GGA-PBEsol run on W2MoO9 (P-3m1), +1.5% biaxial strain in the (0001) plane finished: mean atomic volume = 13.8 Å^3/atom
GGA-PBE run on Ba2LaNbO6 (Fm-3m, no. 225), in the Ba2LuNbO6 lattice finished: bulk modulus B_0 = 196 GPa
GGA-PBEsol run on HfGe5N8 (I-4, no. 82) finished: average electron effective mass = 0.22 m0
HSE run on ScLuO3 (P3m1, no. 156) finished: calculated VBM–CBM gap = 5.46 eV
SevenNet-0 (machine-learned potential) run on CsRbPdBr5Cl (Imm2, no. 44) finished: mean atomic volume = 35.0 Å^3/atom
HSE06@PBE run on ordered Hf0.5Zr0.5NCl, two-dimensional structure finished: ionization potential = 7.25 eV
MACE-MPA-0 (machine-learned potential) run on CrFe2Co2Ni7 (P-4m2, no. 115) finished: mean atomic volume = 11.2 Å^3/atom
rigid-ion Morse (force field) run on SnSiO4 (Pmn21), -0.5% biaxial strain in the (001) plane finished: ΔE vs. the undeformed cell = 0.617 meV/atom, average in-plane normal stress (+ tensile, − compressive) = -1.985 GPa
GGA-PBE run on ZrTaSi2 (R-3m, no. 166) finished: E_form = -0.39 eV atom⁻¹
MACE-MPA-0 (machine-learned potential) run on ordered Sn0.25Si0.25Ge0.5 (Pmm2, no. 25) finished: bulk modulus B_0 = 63 GPa
r²SCAN run on Na5LiS6 (Amm2) (remark: doubtful: it includes the strain energy of another functional's geometry) finished: E_form = -1.01 eV atom⁻¹
MACE-MPA-0 (machine-learned potential) run on ordered In0.5Sc0.5Y2N3 (P-6m2, no. 187) finished: Hill-averaged shear modulus G_H = 53.16 GPa, Hill-averaged Young's modulus = 138.1 GPa
GGA-PBE run on MgCuP (P-62m, no. 189) finished: mean atomic volume = 14.9 Å^3/atom
vdW-DF-C09 run on In3GaAl2N6 (P3m1) finished: reciprocal of the direction-averaged inverse hole effective mass = 0.335 m0
PBE0@PBE run on ordered Ga0.2Al0.8P0.6As0.4 (Imm2, no. 44), +3% equibiaxial strain in (001) finished: calculated min. direct gap = 2.793 eV
GGA-PBE run on Ti5Se4 (I4/m, no. 87) finished: mean atomic volume = 18.3 Å^3/atom
PET-MAD-S 1.6 (machine-learned potential) run on TaWRu3Co3 (P4mm, no. 99), +1.5% equibiaxial strain in (001) finished: ΔE vs. the undeformed cell = 6.415 meV/atom, average in-plane normal stress (+ tensile, − compressive) = 5.023 GPa
AM05 run on Ti2PdZn (P4/mmm, no. 123), -2% equibiaxial strain in (001) finished: calculated VBM–CBM gap = 0.00 eV
PBE+U run on Cs2MnHgF6 (I4/mmm, no. 139) finished: E_form = -2.64 eV atom⁻¹
MACE-MPA-0+D3(BJ) (machine-learned potential) run on ordered W0.5Mo0.5SSe (Pm, no. 6), biaxially strained by +3% in the (001) plane, cell otherwise fixed finished: ΔE vs. the undeformed cell = 26.18 meV/atom, average in-plane normal stress (+ tensile, − compressive) = 6.799 GPa
MACE-MPA-0 (machine-learned potential) run on ordered Ta0.5Nb0.5C (Cm, no. 8) (remark: without LO-TO splitting) finished: highest optical phonon frequency at Γ = 511 1/cm
PW91 run on Ta2O5 (Cmmm), +1.5% uniaxial strain along [100] finished: calculated VBM–CBM gap = 2.00 eV; vs measured: Ta2O5 (phase not stated): band gap = 4.0 eV (n-type)
GGA-PBE run on HfGe (P-3m1, no. 164) (remark: without LO-TO splitting) finished: highest optical phonon frequency at Γ = 238 1/cm
LDA run on WVS3Se (P3m1), +1% uniaxial strain along [11-20] finished: density of states within about 0.2 eV of the Fermi energy = 0.367 states/eV per atom, spin polarisation of the electronic states near the Fermi level = -21.13 %, maximum local spin moment = 0.664 μB